Task: estimate the transition-state theory on r²SCAN+rVV10 (no better than guessing on published processes) result for the initial uptake of tricarbonyl(trimethylenemethane)ruthenium with no inhibitor on bare Ta(110) vs. a-SiO2 (4.1 OH/nm²) (precursor supplied at 10 Pa) (remark: this method missed its lab check on sticking probabilities; first steps on ideal surfaces, not a film's selectivity; one patch of a glass that a learned potential made; the limits are for a further step that takes 1 s or no time; the reference surface relaxed to a lower form; the slab has a lower form; this approach missed its lab check on selectivity; uptake on Ta(110) may be too high).
Answer: lower bound on the base-10 logarithm of the uptake rate on Ta(110) relative to SiO2 at 250 °C 7.3, lower bound on the base-10 logarithm of the uptake rate on Ta(110) relative to SiO2 at 350 °C 7.0, upper bound of log_10(r_Ta(110)/r_SiO2), r = uptake rate, at 250 °C 8.8 and upper bound of log_10(r_Ta(110)/r_SiO2), r = uptake rate, at 350 °C 10.3